First-principles data

[revPBE+D3] InSbSeTe2 [R3m] (remark: doubtful: it includes the strain energy of another functional's geometry): ΔEf = -0.31 eV/atom
[SevenNet-0 (machine-learned potential)] Hg2SeTe4Zn3 [Imm2, no. 44]: ΔEf = -0.38 eV/atom
[DFT-PBEsol] SnGe3O8 [P2]: ΔEf = -1.73 eV/atom
[PET-OMat-S+D3(BJ) (machine-learned potential)] Sb4Se3Te2S [Pm]: ΔEf = -0.22 eV/atom
[MACE-MPA-0 (machine-learned potential)] Ge2Mn3Pd3Si [P-62m, no. 189]: ΔEf = -0.37 eV/atom
[DFT-PBE] Pb2SSe2Sn2Te [Pmmm, no. 47]: ΔEf = -0.43 eV/atom
[PET-OMat-S (machine-learned potential)] GeS2Se2Sn [P2/m, no. 10], two-dimensional crystal, number of layers: 1 (remark: doubtful: it includes the strain energy of another functional's geometry): ΔEf = -0.23 eV/atom
[rev-vdW-DF2] BrGe2N [Pmn21, no. 31]: ΔEf = -0.19 eV/atom
[DFT-PBE] ordered GeS0.5Se0.5 [P21/m, no. 11], two-dimensional crystal, number of layers: 1 (remark: doubtful: it includes the strain energy of another functional's geometry): ΔEf = -0.22 eV/atom
[DFT (LDA)] Al3N6ScY2 [Pmmm, no. 47] (remark: doubtful: it includes the strain energy of another functional's geometry): ΔEf = -1.54 eV/atom
[MACE-MPA-0 (machine-learned potential)] orthorhombic B2Ru: ΔEf = -0.31 eV/atom
[MS2] CdLaLiP2 [Pmmm, no. 47] (remark: doubtful: it includes the strain energy of another functional's geometry): ΔEf = -0.78 eV/atom
[LAK] Mg3S2Se2Zn [Fmm2, no. 42] (remark: doubtful: it includes the strain energy of another functional's geometry): ΔEf = -1.40 eV/atom
[PET-OMAD-S (machine-learned potential)] AsNbPTa [Imm2, no. 44]: ΔEf = -0.87 eV/atom
[PBE+D3(BJ)] Hf2S8SnTi [Cm, no. 8]: ΔEf = -1.29 eV/atom
[DFT (LDA)] Na2BiSbO4 [C2] (remark: doubtful: it includes the strain energy of another functional's geometry): ΔEf = -1.64 eV/atom
[DFT-PBEsol] MgCdGa4O8 [F-43m]: ΔEf = -1.98 eV/atom
[DFT-PBEsol] Zn2SSe [R3m]: ΔEf = -0.73 eV/atom
[DFT-r2SCAN] CrS4Ti [P2/m, no. 10] (remark: doubtful: it includes the strain energy of another functional's geometry): ΔEf = -1.10 eV/atom
[DFT-PBEsol] HfNbO9Sr3Ta [Amm2, no. 38]: ΔEf = -3.14 eV/atom
[DFT-PBEsol] Al2Si2Sr [P-3m1, no. 164]: ΔEf = -0.30 eV/atom
[DFT-PBEsol] ordered SnSe0.25S0.75 [Pm-3m, no. 221]: ΔEf = -0.44 eV/atom
[MACE-MPA-0 (machine-learned potential)] Ag2BiNbO6 [R3, no. 146]: ΔEf = -1.31 eV/atom
[rSCAN] Hf2Co3GeSi3 [Amm2] (remark: doubtful: it includes the strain energy of another functional's geometry): ΔEf = -0.39 eV/atom